Calculated properties

At the r2SCAN+rVV10 level, Ca₂MnI₆ in R-3, #148 shows a ΔH_f of -1.8 eV atom⁻¹. According to PBEsol, MgCuAlTe₃ in Cm, #8 has a θ_D from the mean sound velocity of 214.1 K. According to PBEsol, FeIr₃ in Pm-3m, #221 (+1.6% strain along [001], no Poisson relaxation) has an average nearest-neighbour interatomic distance of 2.665 Å, a min. Fe–1NN distance of 2.665 Å and a d_max from Fe to its first coordination shell of 2.686 Å. At the PBEsol level, ordered Sn₀.₅Ge₀.₅Se₀.₅Te₀.₅ in R3m, #160 ((10-10) biaxial strain, ε = +2%) (remark: doubtful: the gap is so narrow that the bands may be crossed or inverted) shows a calculated minimum direct energy gap of 0.283 eV. At the PET-OMat-S (machine-learned potential) level, AgNi₂IO₆ in R3, #146 (remark: not the ground state) shows a Voigt–Reuss–Hill shear modulus of 37.10 GPa, a polycrystalline Young's modulus (Hill) of 100.9 GPa, a single-crystal elastic constant C11 of 200.5 GPa, a single-crystal elastic constant C12 of 107.4 GPa, a single-crystal elastic constant C13 of 75.16 GPa and a single-crystal elastic constant C33 of 169.1 GPa. According to HSE06, ordered AgAlS₁.₅Te₀.₅ in C2, #5 (uniaxial [001] strain of +0.8%) has a calculated VBM–CBM gap of 2.6 eV. According to AM05, Cs₃RbOCl₂ in Immm, #71 (remark: doubtful) has a directional harmonic mean hole mass ⟨1/m_h*⟩⁻¹ of 0.887 m_e. At the r2SCAN+D3(BJ) level, B2Al2NP3 in P3m1 (+1% uniaxial strain along [11-20], other dimensions held) shows a density of states within about 0.2 eV of the Fermi energy of 0.033 states/eV per atom. According to PBEsol, PbHgZn2Te2Se2 in P1 has a ΔH_f of -0.3 eV atom⁻¹. At the r2SCAN+rVV10 level, Ba₂SrWO₆ in C2/m, #12 ((010) biaxial strain, ε = +2.25%) shows a calculated VBM–CBM gap of 3.2 eV. According to PET-OMat-S (machine-learned potential), Ru₃Cu₄ in R3m, #160 (remark: without LO-TO splitting) has a top zone-centre optical mode of 246 cm^-1. According to LDA, ordered Sr₀.₅Ca₀.₅HfO₃ in P4/mmm, #123 (remark: doubtful: it includes the strain energy of another functional's geometry) has a ΔH_f of -3.8 eV atom⁻¹. At the MVS level, Ag₃Cu₄ in I4/mmm, #139 ((001) biaxial strain, ε = -2%) shows a density of states within about 0.2 eV of the Fermi energy of 0.282 states/eV per atom. According to HSE12s, Al₄SnSb₂Se in I-42m, #121 has a calculated minimum direct energy gap of 1.518 eV and a directional harmonic mean hole mass ⟨1/m_h*⟩⁻¹ of 0.297 m_e. At the PET-OMat-S (machine-learned potential) level, Ba₆NiAu in P-31c, #163 (keeping the Ba₆NiCu lattice) shows a K_0 of 13 GPa. At the PBEsol level, Cr2FeGa in F-43m (remark: doubtful) shows a θ_D from the mean sound velocity of 485.4 K.